Crystal & Symmetry & Case & Functional & Result \\
\hline
Ir4FeMn & P4/mmm, #123 & double counting: fixed, kelvin: 600 & PBEsol+DMFT at 600 K with a fixed double counting, paramagnetic & energy gap from paramagnetic DMFT 0.0 eV; maximum single-axis long-lived local moment of the paramagnetic phase from DMFT 3.1 Bohr magnetons; max. local √⟨m_z²⟩ (DMFT) 3.36 Bohr magnetons \\
ULaN2 & R-3m, #166 & - & PBE & volume per atom 16.1 Å³ per atom \\